crystal & symmetry & method & volume [Å³ per atom] \\
\hline
KNa$_{4}$CuSb$_{2}$ & R-3m, No. 166 & DFT-PBEsol & 27.7 \\